{"compound": "orthorhombic ThTaMoO6", "space_group": "No. 33", "method": "r2SCAN+U+rVV10", "shear modulus of elasticity [GPa]": 76, "E-modulus [GPa]": 202}
{"compound": "trigonal InHf2N3", "space_group": "No. 164", "method": "DFT-HSE06", "calculated E_gap [eV]": 0.72}
{"compound": "tetragonal RbGaO2", "space_group": "No. 122", "method": "DFT-HSE06", "net magnetization [μ_B/atom]": 0.00}
{"compound": "BiNb7Mo4O32", "space_group": "P1", "system": "(101) surface", "method": "DFT-r2SCAN", "remark": "may be polar", "γ_surf [J/m^2]": 0.71}
{"compound": "hexagonal Hf5InSb3", "space_group": "No. 193", "method": "DFT-r2SCAN", "shear modulus of elasticity [GPa]": 61, "E-modulus [GPa]": 156}
{"compound": "delafossite CuCoO2", "space_group": "R-3m", "method": "DFT-r2SCAN", "density [g/cm^3]": 6.56, "energy of cohesion [eV per atom]": 4.69}
{"compound": "cubic MnInF3", "space_group": "No. 221", "method": "r2SCAN+U", "calculated E_gap [eV]": 3.25}
{"compound": "tetragonal Ba5In2NbO10", "space_group": "No. 123", "method": "DFT-r2SCAN", "formation enthalpy [eV per atom]": -2.67}
{"compound": "orthorhombic Mn23B2C4", "space_group": "No. 44", "method": "DFT-r2SCAN", "shear modulus of elasticity [GPa]": 91, "E-modulus [GPa]": 215}
{"compound": "MgCdPtO4", "space_group": "Imma", "method": "DFT-r2SCAN", "calculated E_gap [eV]": 1.38}
{"compound": "CePt3", "space_group": "Pm-3m", "method": "DFT-PBEsol", "density [g/cm^3]": 17.35, "density of states at the Fermi level [per eV per atom]": 0.46}
{"compound": "triclinic Bi2Cd3O6", "space_group": "No. 2", "method": "DFT-r2SCAN", "net magnetization [μ_B/atom]": 0.00}
{"compound": "rhombohedral LiBa3SbO6", "space_group": "No. 167", "method": "DFT-HSE06", "calculated smallest direct gap [eV]": 5.11, "calculated band gap in the presence of spin-orbit coupling [eV]": 4.88}
{"compound": "tetragonal CsMgAs", "space_group": "No. 129", "method": "DFT-r2SCAN", "shear modulus of elasticity [GPa]": 17, "E-modulus [GPa]": 40}
{"compound": "monoclinic Zn3Al2Sb2Te3", "space_group": "No. 5", "method": "r2SCAN+rVV10", "net magnetization [μ_B/atom]": 0.00}
{"compound": "tetragonal ordered Ba0.625Sr0.375CaSi", "space_group": "No. 99", "method": "r2SCAN+rVV10", "shear modulus of elasticity [GPa]": 18, "E-modulus [GPa]": 47}